Compound, Symmetry, Case, Theory, Remark, Result, experiment
NiTe, R3m, -, r²SCAN, -, net magnetic moment 0.00 μB/atom, -
Ca2Hf2ON3, R-3m, -, r²SCAN, -, density 8.06 g/cm³; energy above competing phases 116 meV/atom; cohesive energy 6.35 eV/atom; states at Fermi level 0.17 per eV per atom, -
SrTcO3, P63/mmc, -, r²SCAN, the magnetic order is undecided, net magnetic moment 0.00 μB/atom, -
CaNd3Te4, I4/mmm, -, r²SCAN, 4f moments left out, net magnetic moment 0.00 μB/atom, -
K₂Au, Fm3̄m, -, r²SCAN, -, net magnetic moment 0.24 μB/atom, -
Ti₃Po₂O₁₀, P4̄m2, -, HSE06, -, "electronic permittivity 7.23; lowest optical vibration at Γ -297 cm⁻¹; highest vibration at Γ, with the longitudinal shift 790 cm⁻¹", -
Cs₄AgPO₄, P2₁/c, -, TASK, -, computed excess of the least direct gap over the band gap in TASK 0.13 eV, -
NaSc₃S₄, R3̄m, "wavelength: 633, thickness: 10", "PBEsol, for the best-conducting or the mean polarisation", -, energy of the lowest plasmon for the best-conducting or the mean polarisation 1.76 eV, -
cassiterite (SnO₂), -, -, HSE06, -, computed least direct gap 2.82 eV, band gap 3.6 eV (tetragonal)
Ta8CN7, Fm-3m, -, r²SCAN, -, ratio of the second-greatest to the greatest of the three principal plasma energies 1; share of sunlight that a flat surface absorbs 12 %; transmittance of daylight through a film 10 nm thick 25 %; plasmonic quality −ε1/ε2 at 633 nm 2.67; reflectance at 633 nm 88 %; contrast of the reflectance between polarisations at 633 nm 0 points, -
Ti3P-type Ta₃Ge, -, -, GGA-PBEsol, -, bulk modulus 214 GPa, -
Sr₃WO₆, P2₁/c, temperature: 300, HSE06, -, lattice thermal conductivity in its best direction at 300 K by the Boltzmann equation in HSE06 1.78 W/(m K); mean lattice thermal conductivity with one isotope of each element at 300 K by the Boltzmann equation in HSE06 1.68 W/(m K); share of the heat-carrying phonons' scattering that is by four-phonon collisions at 300 K by the Boltzmann equation in HSE06 18.0 %; free path beyond which half of the heat is carried at 300 K by the Boltzmann equation in HSE06 12.2 nm; lattice thermal conductivity along a at 300 K by the Boltzmann equation in HSE06 1.57 W/(m K); lattice thermal conductivity along b at 300 K by the Boltzmann equation in HSE06 1.69 W/(m K), -
(NO)(BF₄), P2₁2₁2₁, -, r2SCAN+rVV10, -, volume 11.2 Å³/atom, -
Pr₆YGa, P4/mmm, -, r²SCAN, -, density 6.12 g/cm³; energy above competing phases 43 meV/atom; states at Fermi level 0.74 per eV per atom, -
PbHfCl6, C2/c, -, HSE06, -, computed least direct gap 4.48 eV; computed band gap with spin-orbit coupling 3.87 eV, -
Mo₃Tc₂Si₃, I4/m, -, r²SCAN, -, density 8.52 g/cm³; cohesive energy 5.83 eV/atom; states at Fermi level 0.796 per eV per atom, -
CsAlSi₇Te₁₂, P1, -, GGA-PBEsol, -, density 3.40 g/cm³; energy above competing phases 42 meV/atom, -
ZnMn₃Al₈O₁₆, P4̄m2, -, r2SCAN+U, the magnetic order is undecided, largest atomic moment 4.02 μB; magnetisation 0.21 T; lead of parallel spins over the best other order -19 meV per magnetic atom, -
MgZnGe₂As₄, P222₁, -, AMSET (on r2SCAN's bands), -, mobility of electrons in the photodiode 4490.5 cm²/(V s); mobility of holes in the photodiode 411.2 cm²/(V s), -
CsLiV₂Si₄O₁₂, C2/m, -, r2SCAN+U, -, bulk modulus 71 GPa, -
ZnGa₂SnAs₄, I4̄, -, "r2SCAN+rVV10, Reuss's bound at 300 K", -, Reuss bulk modulus at 300 K by r2SCAN 68.0 GPa, -
MgZnS2, P-4m2, "temperature: 300, mass of: Zn, mass: 24.3", "Boltzmann equation in r2SCAN+rVV10, with Zn's mass set to 24.3", -, "share of the lattice thermal conductivity that is tunnelling between modes at 300 K by the Boltzmann equation in r2SCAN, with one element's mass changed 0.31 %; share of the heat-carrying phonons' scattering that is by four-phonon collisions at 300 K by the Boltzmann equation in r2SCAN, with one element's mass changed 13.4 %; free path beyond which half of the heat is carried at 300 K by the Boltzmann equation in r2SCAN, with one element's mass changed 82.8 nm; lattice thermal conductivity along a at 300 K by the Boltzmann equation in r2SCAN, with one element's mass changed 35.38 W/(m K); lattice thermal conductivity along b at 300 K by the Boltzmann equation in r2SCAN, with one element's mass changed 35.38 W/(m K); lattice thermal conductivity along c at 300 K by the Boltzmann equation in r2SCAN, with one element's mass changed 31.21 W/(m K)", -
Mg₂FeH₆, Fm3̄m, -, r²SCAN, -, density 2.85 g/cm³; cohesive energy 2.78 eV/atom, density 2.74 g/cm³
ScNiIn, P-62m, -, isotropic Eliashberg theory in r2SCAN, -, superconducting temperature by isotropic Eliashberg theory in r2SCAN 2.9 K, -